Calculated properties

crystal & space group & theory & mean distance from the Lu site to its 6 nearest neighbours [Å] \\
\hline
LuInSe$_2$ (lutetium indium selenide) & No. 8 & r2SCAN meta-GGA & 2.814 \\
BaSrLu2Se6 & Cm & r2SCAN meta-GGA & 2.798 \\
Lu$_2$Te$_3$ (lutetium telluride) & No. 11 & r2SCAN meta-GGA & 3.043 \\
Rb$_2$InLuS$_4$ (rubidium indium lutetium sulfide) & No. 10 & r2SCAN meta-GGA & 2.709 \\